* PdRhV6 in Pm-3: hybrid DFT (HSE06) density of states within about 0.4 eV of the Fermi level 0.778 states/eV per atom
* YIr3AlB in P63/mmc: rSCAN density of states within about 0.4 eV of the Fermi level 0.440 states/eV per atom
* SnPb4S3Se2 in Cm: hybrid DFT (HSE06) lattice constant a 14.14 Å, lattice constant b 4.256 Å, lattice constant c 10.46 Å, density 7.252 g/cm³, mean distance to the nearest neighbour 2.869 Å, β of the conventional cell 119.1 °
* CrVTaC2 in R3m, (11-20) facet, slab thickness = 7.4 Å: DFT-PBEsol work function 4.00 eV
* InGa2As2Sb in I-4m2, (100) surface, 10.5 Å film: DFT (r2SCAN) surface energy 0.59 J/m²
* Zn5Mg3S5Te3 in P3m1, As substituting for S (site 5 of 5), substitution level 1/15: DFT (LDA) (remark: doubtful: it includes the strain energy of another functional's geometry) substitution energy 2.11 eV
* Ag4Si in P-421c, (110) facet, slab thickness = 7.7 Å: v2-sregTM theoretical band gap 0.00 eV
* PdNiSr6Ca2 in Amm2: MACE-MPA-0 (machine-learned potential) transverse speed of sound in a polycrystal 1.881 km/s, elastic Debye temperature 176.8 K